Computed values

With r2SCAN meta-GGA, we obtain for LaYS2F2 (P4mm) an electronic dielectric constant of 5.28, an ionic dielectric constant ε_ion of 12.7, a refr. index of 2.30, a refractive index anisotropy (Δn) of 0.263, a reflectance in the transparent region below the gap of 0.155 and an electronic polarisability of 14.9 Å³ per formula unit.

With r2SCAN meta-GGA, we obtain for NaSi (#15) an electronic dielectric constant of 7.69, an ionic dielectric constant ε_ion of 6.63, a refr. index of 2.77, a refractive index anisotropy (Δn) of 0.101, a reflectance in the transparent region below the gap of 0.221 and an electronic polarisability of 7.81 Å³ per formula unit.

With r2SCAN and r2SCAN+rVV10, we obtain for CrCu2Se4 (#111) an electronic dielectric constant of 9.44, an ionic dielectric constant ε_ion of 0.82, a refr. index of 3.07, a refractive index anisotropy (Δn) of 0.375, a reflectance in the transparent region below the gap of 0.259 and an electronic polarisability of 27.5 Å³ per formula unit.

Calculations on LiMnBO3 (P-6) with HSE06 hybrid DFT yield an electronic dielectric constant of 2.96, a refr. index of 1.72, a refractive index anisotropy (Δn) of 0.049, a reflectance in the transparent region below the gap of 0.070 and an electronic polarisability of 5.70 Å³ per formula unit.

Calculations on Pd2OCl2 (I41/amd) with r2SCAN meta-GGA yield an electronic dielectric constant of 6.36, an ionic dielectric constant ε_ion of 1.15, a refr. index of 2.52, a refractive index anisotropy (Δn) of 0.152, a reflectance in the transparent region below the gap of 0.187 and an electronic polarisability of 15.3 Å³ per formula unit.

Calculations on CrS3Th (#62) with r2SCAN and HSE06 yield an electronic dielectric constant of 7.96, an ionic dielectric constant ε_ion of 12.9, a refr. index of 2.82, a refractive index anisotropy (Δn) of 0.165, a reflectance in the transparent region below the gap of 0.227 and an electronic polarisability of 17.4 Å³ per formula unit.

Calculations on B3Be2O7Rb (#31) with r2SCAN meta-GGA yield an electronic dielectric constant of 2.42, an ionic dielectric constant ε_ion of 2.93, a refr. index of 1.56, a refractive index anisotropy (Δn) of 0.065, a reflectance in the transparent region below the gap of 0.047 and an electronic polarisability of 11.5 Å³ per formula unit.

With HSE06 hybrid DFT, we obtain for AgLaSe4Sr2 (#10) an electronic dielectric constant of 5.74, a refr. index of 2.40, a refractive index anisotropy (Δn) of 0.043, a reflectance in the transparent region below the gap of 0.169 and an electronic polarisability of 33.2 Å³ per formula unit.

With HSE06 hybrid DFT, we obtain for Heusler CrGeRu2 an electronic dielectric constant of 27.4, a refr. index of 5.23, a refractive index anisotropy (Δn) of 0.000, a reflectance in the transparent region below the gap of 0.461 and an electronic polarisability of 11.4 Å³ per formula unit.

With HSE06 hybrid DFT, we obtain for CsBePO4 (Pnma) an electronic dielectric constant of 2.56, a refr. index of 1.60, a refractive index anisotropy (Δn) of 0.003, a reflectance in the transparent region below the gap of 0.053 and an electronic polarisability of 8.11 Å³ per formula unit.

Calculations on BBaFO3Zn (#174) with HSE06 hybrid DFT yield an electronic dielectric constant of 2.79, a refr. index of 1.67, a refractive index anisotropy (Δn) of 0.045, a reflectance in the transparent region below the gap of 0.063 and an electronic polarisability of 8.50 Å³ per formula unit.

With HSE06 hybrid DFT, we obtain for RbYO2 (R-3m) an electronic dielectric constant of 3.30, a refr. index of 1.82, a refractive index anisotropy (Δn) of 0.082, a reflectance in the transparent region below the gap of 0.084 and an electronic polarisability of 7.09 Å³ per formula unit.